Computed values

3C-SiC [#216], palladium atom occupying a silicon lattice site (Pd_Si), charge +2 / HSE06 (partly with r2SCAN force constants) + T-matrix (remark: not checked against measurements; the defect's scattering is probably a little low; a weak resonance can come from the cell's size; from a small supercell, whose images affect the defect strongly) / resonance frequency for phonon scattering: 4.3 THz